Simulation summary

Compound & Symmetry & System & Method & Remark & Result \\
\hline
zinc-blende AsGa & - & pair made of an oxygen-on-arsenic substitution and a silicon-on-gallium substitution & hybrid DFT (HSE06) & - & net spin moment (charge +2) 0 μB; net spin moment (charge 0) 0 μB \\
CoNiMnSn & Fm-3m & random alloy & DFT (r2SCAN) & - & formation energy -0.2 eV/atom \\
LaV0.875Y0.125O3 & P21/c, monoclinic & random alloy & hybrid DFT (HSE06) & - & calculated band gap 2.4 eV \\
stannite Cu2S4SiZn & I-42m, tetragonal & nitrogen-on-sulfur substitution & hybrid DFT (HSE06) & - & transition level above valence band (0/-1) 0.61 eV; transition level below conduction band (0/-1) 1.94 eV \\
BFN2Sr2 & Pnma, orthorhombic & carbon-on-nitrogen substitution, 4c lattice site at (0.15, 0.25, 0.93) in reduced coordinates & r2SCAN with HSE06 band edges & - & zero phonon line (electron capture at charge 0) 2.08 eV; relaxation energy (electron capture at charge 0) 0.66 eV; mean phonon energy (electron capture at charge 0) 75 meV; lower bound on the Huang Rhys factor (electron capture at charge 0) 8.7; classical barrier to nonradiative capture (electron capture at charge 0) 0.78 eV; emission peak if radiative (electron capture at charge 0) 1.43 eV \\
diamond cubic Si & Fd-3m, cubic & pair made of a substitutional aluminum impurity and a substitutional selenium impurity & hybrid DFT (HSE06) & - & net spin moment (charge +1) 0 μB; net spin moment (charge 0) 1 μB \\
alpha-Bi2Mo3O12 & - & chlorine-on-oxygen substitution, 4e site (0.38, 0.21, 0.43) & hybrid DFT (HSE06) & - & transition level above valence band (+1/0) 2.80 eV; transition level below conduction band (+1/0) 0.88 eV \\
Hf2MgO5 & Cmcm, orthorhombic & oxygen self-interstitial, in the growth environment that most promotes this defect & r2SCAN with HSE06 band edges & - & formation energy with Fermi level in mid gap 1.57 eV \\
HoPd2Sn & Fm-3m, cubic & (100) slab, outermost layer half a plane of Pd, subsurface HoSn & DFT (r2SCAN) & - & outer atoms move out from slab middle (Pd) -0.34 Å \\
LiO2Rb5Te & P4/mmm, tetragonal & nickel-on-lithium substitution & r2SCAN+rVV10 with HSE06 band edges & further charges may be stable; Its formation energy is below zero at every Fermi level, so either the crystal takes up this defect in bulk, or a competing phase that would limit it isn't listed & unpaired electrons (charge +1) 2; unpaired electrons (charge 0) 1 \\
Cu2Sb-type AlGeMn & P4/nmm, tetragonal & (100) slab, outermost layer AlGeMn, subsurface AlGeMn & DFT (r2SCAN) & - & work function 4.6 eV \\
F2NP & Cmc21, orthorhombic & nitrogen vacancy defect, in the growth environment that most promotes this defect & r2SCAN+rVV10 with HSE06 band edges & - & formation energy with Fermi level in mid gap 2.20 eV \\
CaCrO4 & I41/amd & Y on Ca's site & r2SCAN with HSE06 band edges & further charges may be stable; Its formation energy is below zero at every Fermi level, so either the crystal takes up this defect in bulk, or a competing phase that would limit it isn't listed & zero phonon line (hole capture at charge 0) 2.57 eV; relaxation energy (hole capture at charge 0) 0.79 eV; mean phonon energy (hole capture at charge 0) 81 meV; lower bound on the Huang Rhys factor (hole capture at charge 0) 9.7; classical barrier to nonradiative capture (hole capture at charge 0) 0.99 eV; emission peak if radiative (hole capture at charge 0) 1.77 eV \\
zinc-blende InP & F-43m, cubic & diffusion of the Al_In-Vac_In complex, q=-3 & hybrid DFT (HSE06) & - & migration barrier (in all three dimensions) 2.24 eV; top of the highest hop in which the guest moves 2.24 eV \\
Mg3O6W & R-3, rhombohedral & lithium-on-magnesium substitution & r2SCAN with HSE06 band edges & - & emission width at 300 K (electron capture at charge 0) 0.77 eV \\
V0.25Ga1.75O3 & R-3c, rhombohedral & random alloy & r2SCAN+U & - & mean sizes of spin moments in atomic spheres (V) 1.52 μB \\
Mg5TeSe4 & I-4m2 & Se migration by the vacancy mechanism, charge: -2, path: the easiest & r2SCAN+rVV10 on a learned potential's paths & - & migration barrier 1.23 eV \\
Au2O3 & Fdd2, orthorhombic & (010) slab, outermost layer O, subsurface Au & DFT (r2SCAN) & - & outer atoms move out from slab middle (O) -0.07 Å \\
Mn3Sn2Ge & P6/mmm & (10-10) surface, ending in Sn over 2 Mn & DFT (r2SCAN) & - & work function 4.4 eV \\
B2CaO6Si & R-3, rhombohedral & beryllium-on-boron substitution & r2SCAN with HSE06 band edges & further charges may be stable & emission width at 300 K (electron capture at charge 0) 0.87 eV \\
trigonal B4LaO12Sc3 & - & (11-23) slab, outermost layer O, subsurface half a plane of O, La, half a plane of B, half a plane of O, half a plane of O, BO, half a plane of Sc and O, from the bulk band edges & DFT (r2SCAN) & - & electron affinity 1.8 eV \\
Cl2OPd2 & I41/amd, tetragonal & (101) slab, outermost layer Cl, subsurface Pd, from the bulk band edges & hybrid DFT (HSE06) & - & ionization energy 7.3 eV \\
TiSnO4 & I41md & Sb on Sn's site & r2SCAN with HSE06 band edges & - & emission width at 300 K (hole capture at charge 0) 0.61 eV \\
H5MnRb3 & I4/mcm, tetragonal & (100) slab, outermost layer Rb, subsurface 2 H, from the bulk band edges & hybrid DFT (HSE06) & - & ionization energy 2.7 eV \\